Q: What does r2SCAN+U give for Cs₂Pu₃O₆ in #12?
A: The nearest-neighbour Pu–O distance is 2.24 Å and the nearest-neighbour Cs–O distance is 3.13 Å.

Q: What does DFT (r2SCAN) give for V₁₁Al in #71?
A: The avg. Bader charge (V) is 0.04 e and the avg. Bader charge (Al) is -0.39 e.

Q: What does r2SCAN shifted to the HSE06 gap + SOC give for BaBi₂SnS₆ in #146?
A: The long-wavelength index of refraction is 3.17, the ion-clamped dielectric constant is 10.0, the refractive index n (λ = 589 nm) is 3.74, the static electronic birefringence is 0.019, the Δn(589 nm) is 0.259 and the direct optical absorption onset E_onset at 1 μm⁻¹ is 1.39 eV.

Q: What does hybrid DFT (HSE06) give for CsTlUCl6 in P-31c?
A: The calculated direct band gap is 3.23 eV.

Task: estimate the r2SCAN+rVV10 result for SrIn2S4 in Cccm.
Answer: nearest-neighbour In–S distance 2.43 Å and nearest-neighbour Sr–S distance 3.09 Å

Task: estimate the r2SCAN+rVV10 result for Ba₂ZnZrSe₅ in #36.
Answer: pressure derivative of the band gap -46.3 meV/GPa, calculated derivative of the band gap with respect to ln V 2.03 eV, calculated derivative of the smallest direct gap with respect to ln V 1.68 eV and B 43.7 GPa

Q: What does DFT (r2SCAN) give for Zr₂TiNbO in #123?
A: The real dielectric function ε_1(633 nm) is -2.6 and the ε″(633 nm) is 23.

Q: What does DFT (r2SCAN) give for MgCu2-type BaPd₂?
A: The reflectance dip wavelength is 400 nm and the R at the reflectance dip is 42 %.